At the DFT-r2SCAN level, ScAl₇P₈ in P3m1 shows a volume of 21.2 Å³/atom. At the the study of doping limits (r2SCAN, against HSE06's band edges) level, In₇AlP₈ in F4̄3m shows a p-type doping limit above the valence-band top of -0.21 eV and a n-type doping limit below the conduction-band bottom of -0.67 eV. At the r2SCAN+rVV10 level, K₂SiTeO₆ in R3 shows a shear modulus of 51 GPa and a Young's modulus of 130 GPa. At the r2SCAN+rVV10 level, Ni₂Pt₄AgAu₃ in C2/m shows a volume of 15.0 Å³/atom.